Simulation summary

According to Meep, on r2SCAN+rVV10 with the gap of HSE06, FOSb in P4/nmm has an extinction ratio of the wire grid at 193 nm of 28.4 dB and a wire-grid transmittance T at λ = 193 nm of 28 %. At the r²SCAN level, Ag2ZnO2 in P41212 (temperature: 300) shows a c-axis κ_lat at room temperature from first-principles Boltzmann transport (r²SCAN) of 3.41 W/(m K). At the r²SCAN level, the (210) surface of Fe2VAl in Fm-3m (no spin) shows a surface energy σ of 3.64 J m⁻². According to r²SCAN, Rh2Ir in I41/amd has a formation energy from the elements of -0.01 eV/atom.